Calculated properties

formula & space group & system & method & remark & result & experiment \\
\hline
B31 NiSi & - & - & PBEsol & - & distance from silicon to the furthest atom in its first coordination sphere 2.659 Å & - \\
CsCl-type AuMg & - & - & BLYP & doubtful & mean Fermi speed 13.69 10⁵ m/s & - \\
cubic Ag2O & Pn-3m & - & PBE & - & K$_0$ 70 GPa & - \\
TaSiC2 & Pmm2 & - & PBEsol & - & average volume per atom 11.4 A^3/atom & - \\
In$_2$GaAlP$_4$ & Cm & - & PBE & - & average volume per atom 23.5 A^3/atom & - \\
TiNiGe$_2$ & Pmn2$_1$ & - & r²SCAN & - & unit cell dimension a 3.859 Å; b 5.921 Å; lattice parameter c 5.159 Å; volumetric mass density 7.094 g/cm³; mean nearest-neighbour (NN) spacing 2.439 Å; d$_{min}$(Ni–first shell) 2.396 Å & - \\
W2SSeTe2 & P3m1 & -3% biaxial strain parallel to (0001) & GLLB-SC & - & conduction-band effective mass 0.50 m₀ & - \\
B20 MnSi & - & -0.5% biaxial strain in the (001) plane & revTPSS & - & calculated band gap 0.00 eV & unstrained MnSi (P213): band gap 0 eV (a metal, no gap) \\
CuZnAsF & P3m1 & at 6 GPa & PBEsol & - & unit cell dimension a 3.778 Å; lattice parameter c 5.008 Å; volumetric mass density 5.979 g/cm³; mean nearest-neighbour (NN) spacing 2.196 Å; average Cu-site bond length (5 nearest neighbors) 2.358 Å & - \\
InGa$_3$Al$_2$N$_6$ & P$\bar{4}$m2 & - & PBE+D3 & doubtful & directionally averaged hole effective mass (harmonic mean) 0.507 m₀ & - \\
C15 CaPd2 & Fd-3m & - & r²SCAN & - & lowest optical-branch frequency at the BZ center (negative for an imaginary mode) 66.32 cm^-1 & - \\
RePt$_3$SSe$_7$ & P3m1 & - & PET-OMat-S (machine-learned potential) & doubtful: it includes the strain energy of another functional's geometry & E$_{form}$ -0.28 eV/atom & - \\
WReSe$_4$ & Cm & - & PBE+D3(BJ) & - & average volume per atom 19.7 A^3/atom & - \\
In$_3$GaSe$_3$S & P3m1 & - & r2SCAN+rVV10 & - & C$_{13}$ 12.23 GPa; C$_{33}$ 32.88 GPa; C$_{44}$ 9.56 GPa; isotropic Poisson ratio (VRH) 0.263 & - \\
Na$_6$SbAsO$_8$ & P23 & - & SCAN & - & directionally averaged hole effective mass (harmonic mean) 4.142 m₀ & - \\
wurtzite ZnTe & - & - & bond-order (force field) & - & K$_0$ 59 GPa & ZnTe (zincblende, F-43m): bulk modulus 51 GPa \\
CaFe$_2$O$_4$ & Cmcm & -1% uniaxial strain along [001] & PBEsol & - & calculated band gap 0.00 eV & CaFe2O4 (Pnma): band gap 1.9 eV (p-type) \\
LaScO3 & P3m1 & at 8 GPa & r²SCAN & doubtful & directionally averaged hole effective mass (harmonic mean) 2.179 m₀ & - \\
PbGa$_2$O$_4$ & Cc & +1.5% biaxial strain in the (001) plane & LDA & - & calculated smallest valence-to-conduction band gap at the same k-point 3.441 eV & - \\
Ba2ZrTiO6 & Fm-3m & - & r2SCAN0 & - & calculated smallest valence-to-conduction band gap at the same k-point 4.959 eV & - \\
InBN$_2$ & R3m & - & r²SCAN & - & unit cell dimension a 3.072 Å; lattice parameter c 15.50 Å; volumetric mass density 6.045 g/cm³; mean nearest-neighbour (NN) spacing 1.703 Å & - \\
PbHgS$_2$ & P3m1 & - & rVV10 & - & directionally averaged hole effective mass (harmonic mean) 0.672 m₀ & - \\
Al$_4$P$_2$AsSb & Pmm2 & - & GLLB-SC & doubtful & directionally averaged hole effective mass (harmonic mean) 0.393 m₀ & - \\
BaFe2ZrO6 & P4/mmm & - & PET-OMat-S (machine-learned potential) & - & C$_{44}$ 31.98 GPa; isotropic Poisson ratio (VRH) 0.334; polycrystalline longitudinal elastic wave velocity v$_l$ 6.062 km/s; speed of sound (shear waves, polycrystal) 3.029 km/s; Debye characteristic temperature from elastic data 440.9 K & - \\